Calculated properties

Ag$_2$Rb$_3$F$_6$ [No. 139] / r2SCAN meta-GGA / zz component of the Ag electric-field-gradient tensor in its principal axis system: -5.29 ×10²¹ V/m² / η of the EFG at Ag: 0.00
Na$_4$SeS [No. 123] / HSE06 hybrid DFT / calculated smallest direct band-gap energy E$_g$,dir: 3.20 eV / calculated band gap including spin-orbit coupling: 3.11 eV
AlWNbTi [No. 99] / r2SCAN meta-GGA / bulk modulus: 170 GPa
MnCrWNb [No. 216] / r2SCAN meta-GGA / volume per atom: 13.9 Å³/atom
AlZn$_2$Ni$_5$ [No. 139] / r2SCAN meta-GGA / hyperbolic spectral bandwidth Δ(ħω): 0.00 eV / average interband ε₂ between 800 and 2500 nm: 47
Sn$_4$Ag$_3$ScSr$_2$ [No. 115] / r2SCAN meta-GGA / mean atoms-in-molecules (AIM) basin volume for Sr: 21.0 Å^3 / mean atoms-in-molecules (AIM) basin volume for Sc: 13.4 Å^3 / mean atoms-in-molecules (AIM) basin volume for Ag: 26.0 Å^3 / mean atoms-in-molecules (AIM) basin volume for Sn: 32.1 Å^3
GaZnPr [No. 194] / r2SCAN meta-GGA / optical dielectric constant (real part, 633 nm): -0.07 / ε″(633 nm): 13
Zr2PdGa [Amm2] / r2SCAN meta-GGA / unscreened Drude plasma energy: 3.62 eV / lowest unscreened intraband plasma energy over electric-field directions: 2.88 eV / lowest bulk plasmon energy: 14.61 eV / percentage of solar radiation absorbed by an opaque slab: 44 % / luminous transmittance T$_{lum}$ for a 10 nm thin film: 26 % / hyperbolic spectral bandwidth Δ(ħω): 0.00 eV
La3Ag4Al4 [Immm] / r2SCAN meta-GGA / optical dielectric constant (real part, 633 nm): -2.6 / ε″(633 nm): 11
SnZnBa$_2$Se$_5$ [No. 36] / r2SCAN+rVV10 / electron density-of-states effective mass: 0.22 m0 / 300 K effective density of conduction-band states N$_C$: 2.6e+18 cm⁻³ / energy of the next conduction band above the lowest one: 0.46 eV / effective mass (holes): 0.68 m0 / m$_{dh}$*: 0.82 m0 / effective DOS N$_v$ (T = 300 K): 1.9e+19 cm⁻³
Al$_2$Ga [No. 70] / r2SCAN meta-GGA / volume per atom: 16.5 Å³/atom
Rb$_2$CrCl$_4$ (rubidium tetrachlorochromate(II)) [No. 139] / r2SCAN+U+rVV10 / magnitude of the Cr quadrupole coupling constant: 15.1 MHz / Cr NQR frequency ν$_{NQR}$ (highest line): 7.56 MHz
Eu$_2$Hf$_2$O$_7$ (europium hafnate) [No. 227] / r2SCAN meta-GGA / calculated smallest direct band-gap energy E$_g$,dir: 0.39 eV / calculated band gap including spin-orbit coupling: 0.37 eV
NiGdGe$_3$ [No. 65] / r2SCAN meta-GGA / resistivity–mean free path product along the worst axis: 62.3 ×10⁻¹⁶ Ω m²
Sr3YCoO6 [R-3c] / r2SCAN+U shifted to the HSE06 gap / refractive index n (λ → ∞): 1.98 / electronic part of the relative permittivity (ε$_{el}$): 3.92 / n at 589 nm: 2.03 / double refraction at long wavelengths: 0.086 / double refraction for 589 nm light: 0.096 / reciprocal dispersive power: 29
Ti$_3$CaSr$_2$O$_9$ [No. 42] / HSE06 hybrid DFT / calculated smallest direct band-gap energy E$_g$,dir: 3.58 eV / calculated band gap including spin-orbit coupling: 3.58 eV